First-principles data

GGA-PBE run on MgZnSe2 (P3m1), Al substituting for Zn, 1 in 9 (remark: doubtful) finished: net μ_spin per cell = 0.235 Bohr magnetons, max. atomic spin moment ms = 0.024 Bohr magnetons
SCAN run on Ti₂PbSrO₆ (Pmm2), neutral missing O atom (VO) (site 1 of 4), periodic cell with 30 atoms finished: net μ_spin per cell = 0.000 Bohr magnetons, max. atomic spin moment ms = 0.000 Bohr magnetons
GGA-PBEsol run on AlGa₂ScN₄ (P3m1), Zr dopant on a Sc site (ZrSc), substituted fraction x = 1/4 finished: net μ_spin per cell = 0.924 Bohr magnetons, max. atomic spin moment ms = 0.152 Bohr magnetons
r²SCAN run on antifluorite Li2S (Fm-3m), Zn substituting for Li, 1 in 32 finished: net μ_spin per cell = 1 Bohr magnetons, max. atomic spin moment ms = 0.246 Bohr magnetons